DFT results

We ran DFT (PBEsol) on the (11-20) NbBSi2 surface (space group R3m) (slab thickness = 4.7 Å) and found that its average nearest-neighbor distance ⟨d_NN⟩ is 2.184 Å, its slab thickness d between the centres of the outermost atoms is 3.877 Å and its shortest interatomic contact is 2.007 Å.

When a 2D sheet of B2CTe (space group R3m) (layer count 1) is calculated with rVV10, the average nearest-neighbor distance ⟨d_NN⟩ is 1.812 Å, the vertical height h between the lowest and highest atoms is 3.020 Å and the a is 3.139 Å.

When the (11-20) ordered InP0.5Sb0.5 surface (space group R3m) (slab thickness = 4.4 Å) is calculated with DFT (PBEsol), the average nearest-neighbor distance ⟨d_NN⟩ is 2.568 Å, the slab thickness d between the centres of the outermost atoms is 3.164 Å and the shortest interatomic contact is 2.490 Å.

When the (100) HfGeO4 surface (space group Cmmm) (slab thickness = 6.6 Å) is calculated with DFT (PBE), the average nearest-neighbor distance ⟨d_NN⟩ is 1.898 Å, the slab thickness d between the centres of the outermost atoms is 6.300 Å and the shortest interatomic contact is 1.775 Å.

When the (11-20) surface of ScCuTe2 (space group P3m1) (6.4 Å film) is calculated with r2SCAN meta-GGA, the average nearest-neighbor distance ⟨d_NN⟩ is 2.635 Å, the slab thickness d between the centres of the outermost atoms is 4.567 Å and the shortest interatomic contact is 2.545 Å.

When the (11-20) MoP surface (space group P-6m2) (slab thickness = 6.4 Å) is calculated with DFT (PBEsol), the average nearest-neighbor distance ⟨d_NN⟩ is 2.391 Å, the slab thickness d between the centres of the outermost atoms is 5.045 Å and the shortest interatomic contact is 2.358 Å.

When a (11-20)-oriented film of Sb (about 9 Å thick, with tin in place of the outermost antimony) is calculated with DFT (PBE), the average nearest-neighbor distance ⟨d_NN⟩ is 2.945 Å, the vertical height h between the lowest and highest atoms is 6.446 Å and the nearest-neighbour separation between a substitutional atom and the host film is 2.945 Å.

We ran DFT (PBE) on the (100) surface of TaNi3 (space group Pmmn) (6.4 Å film) and found that its average nearest-neighbor distance ⟨d_NN⟩ is 2.508 Å, its slab thickness d between the centres of the outermost atoms is 4.246 Å and its shortest interatomic contact is 2.453 Å.